Simulation summary

formula; space group; theory; remark; bulk modulus B_0 [GPa]
Ba₄FeCuO₄F₄; Cmmm, orthorhombic; SevenNet-l3i5 (machine-learned potential); -; 74
RuCo₃Cu; R3m, rhombohedral; PET-OMat-S (machine-learned potential); -; 188
RbLiCdTe₂; I4̄m2, tetragonal; PBEsol; -; 21
Ti₂Pt₃Zn; C2/m, monoclinic; PBEsol; -; 214
CoAg; P3̄m1, trigonal; PBEsol; -; 156
Pt2PdSi4; R-3m; MACE-MPA-0 (machine-learned potential); -; 152
In2ScAg2Pd; I4/mmm; MACE-MPA-0 (machine-learned potential); doubtful: it relaxed to a cell whose proportions differ from the given one's by over 8%; 66
CsCuS; Cmcm, orthorhombic; PET-OMat-S (machine-learned potential); -; 15